Simulation summary

Crystal & Space group & System & Method & Remark & Result \\
\hline
AgGaTeSe & I212121 & interstitial F & r2SCAN+rVV10, against HSE06's band edges & - & donor ionisation energy (EC − ED) 1.13 eV; acceptor charge transition level referenced to the VBM 0.20 eV; deepest defect energy level (above the VBM or below the CBM, whichever is closer) 0.20 eV \\
In7GaP8 & F-43m & interstitial Li & a hydrogen-like model (on r2SCAN+rVV10's band mass) & a hydrogen-like estimate & donor ionisation energy (EC − ED) 0.01 eV; deepest defect energy level (above the VBM or below the CBM, whichever is closer) 0.01 eV \\
vysotskite (PdS) & P42/m & Zn at an interstitial site (Zn_i) & a hydrogen-like model (on r2SCAN's band mass) & a hydrogen-like estimate & donor ionisation energy (EC − ED) 0.02 eV; deepest defect energy level (above the VBM or below the CBM, whichever is closer) 0.07 eV \\
rhombohedral Y3BiO6 (yttrium bismuth oxide) & R-3 & Ti on the Y site (Ti_Y) & r2SCAN, against HSE06's band edges & - & donor ionisation energy (EC − ED) 1.30 eV; acceptor charge transition level referenced to the VBM 2.54 eV; deepest defect energy level (above the VBM or below the CBM, whichever is closer) 1.30 eV \\
Cd3Se2S & Cc & interstitial Cl & r2SCAN+rVV10, against HSE06's band edges & - & donor ionisation energy (EC − ED) 0.55 eV; acceptor charge transition level referenced to the VBM 1.14 eV; deepest defect energy level (above the VBM or below the CBM, whichever is closer) 0.55 eV \\
cubic O3SrTi & Pm-3m & Te on the Ti site (Te_Ti) & r2SCAN, against HSE06's band edges & - & donor ionisation energy (EC − ED) 0.03 eV; deepest defect energy level (above the VBM or below the CBM, whichever is closer) 0.03 eV \\
tetragonal Be2P4SiSn & I-4 & Ag at an interstitial site (Ag_i) & a hydrogen-like model (on r2SCAN's band mass) & a hydrogen-like estimate & donor ionisation energy (EC − ED) 0.04 eV; deepest defect energy level (above the VBM or below the CBM, whichever is closer) 0.04 eV \\
CaO (calcium oxide) & - & Li at an interstitial site (Li_i) & a hydrogen-like model (on r2SCAN's band mass) & a hydrogen-like estimate & donor ionisation energy (EC − ED) 0.04 eV; deepest defect energy level (above the VBM or below the CBM, whichever is closer) 0.04 eV \\
orthorhombic Ag3AsS4 & Pmn21 & Cr on the As site (Cr_As) & r2SCAN, against HSE06's band edges & - & donor ionisation energy (EC − ED) 0.99 eV; acceptor charge transition level referenced to the VBM 1.01 eV; deepest defect energy level (above the VBM or below the CBM, whichever is closer) 0.57 eV \\
Sc3IrO6 & R-3 & Sc on Ir's site & r2SCAN, against HSE06's band edges & - & donor ionisation energy (EC − ED) 3.43 eV; acceptor charge transition level referenced to the VBM 2.90 eV; deepest defect energy level (above the VBM or below the CBM, whichever is closer) 0.97 eV \\
monoclinic Zn2WO4 (zinc tungsten oxide) & C2/c & Bi on the W site (Bi_W) & r2SCAN, against HSE06's band edges & - & donor ionisation energy (EC − ED) 1.41 eV; acceptor charge transition level referenced to the VBM 0.46 eV; deepest defect energy level (above the VBM or below the CBM, whichever is closer) 0.46 eV \\
orthorhombic B3Si & Imma & Pd on the B site (Pd_B) & r2SCAN, against HSE06's band edges & - & donor ionisation energy (EC − ED) 0.93 eV; acceptor charge transition level referenced to the VBM 1.60 eV; deepest defect energy level (above the VBM or below the CBM, whichever is closer) 0.93 eV \\
monoclinic Cs2In2Sb3 (cesium indium antimonide) & P21/c & Li at an interstitial site (Li_i) & r2SCAN+rVV10, against HSE06's band edges & - & donor ionisation energy (EC − ED) 0.44 eV; acceptor charge transition level referenced to the VBM 1.03 eV; deepest defect energy level (above the VBM or below the CBM, whichever is closer) 0.44 eV \\
cubic GaN & - & Mg at an interstitial site (Mg_i) & a hydrogen-like model (on r2SCAN's band mass) & a hydrogen-like estimate & donor ionisation energy (EC − ED) 0.03 eV; deepest defect energy level (above the VBM or below the CBM, whichever is closer) 0.10 eV \\
orthorhombic ZrO2 (zirconium oxide) & Pca21 & Na at an interstitial site (Na_i) & r2SCAN, against HSE06's band edges & - & donor ionisation energy (EC − ED) 0.65 eV; acceptor charge transition level referenced to the VBM 4.90 eV; deepest defect energy level (above the VBM or below the CBM, whichever is closer) 0.65 eV \\
orthorhombic Ba3SnO4 (barium tin oxide) & Pmn21 & Ag on the Sn site (Ag_Sn) & r2SCAN, against HSE06's band edges & - & donor ionisation energy (EC − ED) 1.52 eV; acceptor charge transition level referenced to the VBM 1.38 eV; deepest defect energy level (above the VBM or below the CBM, whichever is closer) 1.38 eV \\